First-principles data

- the reaction Ru(EtCp)(dmpd)* → Ru(CH3C(CH2)CHC(CH2)CH2)(EtCp)* + H* on Ru(10-15) precovered with 1.2 (EtCp) per nm², 1.69 nm² cell, dmpd: 2,4-dimethylpentadienyl: harmonic transition-state theory on optB88-vdW//rev-vdW-DF2 (remark: the same calculation in rev-vdW-DF2 missed its lab check on clean surfaces' barriers; may be too fast, as any rise to the separated fragments isn't counted) log10 of the forward rate coefficient in s⁻¹ at 200 °C 5.6, log10 of the forward rate coefficient in s⁻¹ at 300 °C 6.9, log10 of the forward rate coefficient in s⁻¹ at 400 °C 7.8, log10 of the reactive sticking coefficient at 300 °C, neglecting site blocking by the layer 0.0
- single Ti adatom at an A step (with a square microfacet) of Ir(111): transition-state theory on RPBE with r2SCAN+rVV10's prefactor (remark: the same calculation in r2SCAN+rVV10 missed its lab check on barriers; the prefactor is assumed, and may be tenfold off) per-path rate constant for interlayer exchange down the step at 25 °C 0.50 s⁻¹, per-path rate constant for interlayer exchange down the step at 100 °C 190 s⁻¹, per-path rate constant for interlayer exchange down the step at 250 °C 170000 s⁻¹, per-path rate constant for interlayer exchange down the step at 400 °C 7.4e+06 s⁻¹
- bilayer of GaSe-type GaInS2 (S-In-Ga-S from the bottom) on PtSe2 in AbC CaaC stacking, bottom-up stacking notation, uppercase anions, strained into a commensurate 1×1 cell: rev-vdW-DF2 (remark: not checked against measurements) electrostatic potential of the top vacuum region relative to the bottom one 323.2 mV
- rhombohedral LiNbO3 (R3c), Rh at the Li position (RhLi): DD-RSH-CAM spectral width of the emission at room temperature (e⁻ capture, initial q = +3) 0.68 eV
- tetragonal MoSi2 (I4/mmm), decohesion at a (001) layer of germanium atoms substituting for silicon, C11b structure, 2.44 Ge per nm² or 1 per 4 primitive cells of the plane, charge-neutral cell, cleaved between atomic planes 1.33 Å apart, Si-terminated on both sides: r²SCAN tensile stress across the cleavage plane when rigidly opened by 0.25 Å 25.9 GPa, tensile stress across the cleavage plane when rigidly opened by 0.45 Å 32.7 GPa, tensile stress across the cleavage plane when rigidly opened by 0.58 Å 33.6 GPa, tensile stress across the cleavage plane when rigidly opened by 0.65 Å 33.4 GPa, tensile stress across the cleavage plane when rigidly opened by 0.9 Å 30.1 GPa, tensile stress across the cleavage plane when rigidly opened by 1.4 Å 17.2 GPa
- HfSiO4 (I41/amd), La on Hf's site next to a vacancy of O, charge -2, spin 1/2, about Cs symmetry, nucleus: Hf with 7 O at 2.10 to 2.28 Å, with the most spin: DD-PBE0 on HSE06 geometries spin-up minus spin-down electron count in the atom's Voronoi cell 0.402 electrons
- solid Os(C8H10O)(acac)2 (C8H10O has SMILES C1=CC2CC=CC(C1)O2), molecular crystal, space group P-1, 2 formula units per primitive cell, hypothetical packing copied from the Ru analogue: r2SCAN+rVV10//rev-vdW-DF2 (remark: the same calculation in rev-vdW-DF2 missed its lab check on differences between like compounds; melting and decomposition are ignored) vapour pressure at 25 °C expressed as log₁₀(p/Pa) -7.7, vapour pressure at 125 °C expressed as log₁₀(p/Pa) -1.2, vapour pressure at 175 °C expressed as log₁₀(p/Pa) 0.9, vapour pressure at 225 °C expressed as log₁₀(p/Pa) 2.6, temperature at which the vapour pressure of the solid reaches 1 Torr 482 K
- monoclinic HfO2(001) sandwiched between Ti3AlC(001) electrodes, Ti atom (bonded to 1 O at 2.15 Å, 1 C at 2.15 Å, 1 B at 2.23 Å and 2 Al at 2.78 to 2.88 Å; bonded to the added B; in the electrode's outer plane) at interstitial B (0.6 Å outside the electrode's outer plane) in a stack: r2SCAN ΔSCF (remark: atoms' shifts narrowly missed their lab check; one small model of the interface; the stack's own moments are left out) Ti 2p binding energy shift with respect to the same atom without the defect -0.02 eV
- β-Si3N4(0001) with 6.0 Si-H and 6.0 NH per nm², one impact of a neutral 50 eV Ar atom, incident along the normal, on a line that passes 0.10 Å from H 0.6 Å above the top and 0.53 Å from N 0.2 Å below the top, slab at 0 K, depths below the host's highest atom, negative above it: r2SCAN molecular dynamics (remark: one trajectory, not a mean) projectile–nearest-atom separation at 0.8 fs 2.94 angstrom, projectile–nearest-atom separation at 5 fs 2.29 angstrom, projectile–nearest-atom separation at 9.2 fs 1.68 angstrom, projectile–nearest-atom separation at 13.4 fs 1.29 angstrom, projectile–nearest-atom separation at 16.6 fs 1.50 angstrom, projectile–nearest-atom separation at 18.1 fs 1.63 angstrom
- cubic NiSi2 (Fm-3m), W diffusion via vacancies, at a Ni lattice site with a paired Ni vacancy, rich limits bounded by the pure elements or by spontaneously forming vacancies, no competing compounds included: PBEsol on r2SCAN geometries (remark: the same calculation in r2SCAN missed its lab check; diffusion in real samples may be far faster) diffusion activation energy at the equilibrium vacancy concentration under Ni-rich conditions 5.58 eV, diffusion activation energy at the equilibrium vacancy concentration under Si-rich conditions 4.23 eV
- amorphous phase of In-Ga-Zn-O with 3:2:1 cation stoichiometry, In atom (bonded to 5 O; 3.94 Å from the defect) at an O vacancy holding one H (charge -1; as H on metal; the missing O was bonded to 2 In, 1 Ga and 1 Zn; nearest metals Ga at 1.6 Å, In at 2.1 Å, In at 2.2 Å, Zn at 2.9 Å and Zn at 3.0 Å): LAK on r2SCAN geometries (remark: such values missed their lab check, which had only other elements; a learned potential made the glass; it may ionize in a larger cell; metals trap two of the electrons, and in HSE06 such forms are almost never as stable as charge +1) ¹¹⁵In quadrupolar coupling constant C_Q 194 MHz
- V_As near the Al2O3/As-terminated In0.5Ga0.5As(001) interface, IF 1, upper As-terminated (001) In0.5Ga0.5As face against Al2O3, depth 6.8 Å in In0.5Ga0.5As, NN: 2 Ga, 2 In: TASK (remark: one site in one model; shallow levels aren't counted) stable charge state at the VBM of In0.5Ga0.5As 1 e, equilibrium charge state with E_F at the conduction band edge of In0.5Ga0.5As -1 e
- LaAlO3 glass, one H2O molecule: rev-vdW-DF2 on r2SCAN+rVV10 geometries (remark: not checked against measurements; a learned potential made the glass; for the intact gas, which may also react with the glass; may be too low, as a cell with no path isn't counted; in some cells the gas reacts beyond the saddle, or one of the path's saddles is unconfirmed, so the barrier may be too low, or a lower path may be missing) barrier to permeation (highest point of the easiest path through the glass, relative to the free gas, median from one cell) 1.64 eV, barrier to diffusion (highest point of the easiest path through the glass, relative to the lowest site, median from one cell) 2.60 eV
- amorphous Al2O3 film on amorphous InGaZn4O7, O atom (bonded to 3 Zn at 1.90 to 2.04 Å and 1 Sn at 2.09 Å; bonded to the added Sn; 6.2 Å into the amorphous InGaZn4O7 from the other interface) at Sn on Zn's site with added H (charge +3; 6.2 Å into the amorphous InGaZn4O7 from the interface) in a stack: HSE (remark: one small model of the interface; includes a wider rearrangement of the stack) ground-state intrinsic atomic orbital (IAO) charge on the oxygen atom -1.23 e
- HfF4 (100), reaction Hf(NH2)2* + F* + NH3(g) → Hf(NH2)3* + HF(g) at a top Hf atom (originally bonded to 6 F), in-plane supercell area: 1.52 nm2: ωB97M-V//r2SCAN+rVV10 (remark: not checked against measurements) reaction energy ΔE for taking up the ligand 0.85 eV
- hexagonal Os (P6_3/mmc), Na diffusion via vacancies, substitutional on the Os site, paired with V_Os: r²SCAN (remark: not checked against measurements) barrier to migration parallel to the (001) plane 3.02 eV, E_m (3D), upper bound 3.14 eV, highest saddle-point energy for solute jumps, relative to the most stable solute–vacancy pair 0.69 eV, vacancy–solute binding energy, positive for attraction 0.47 eV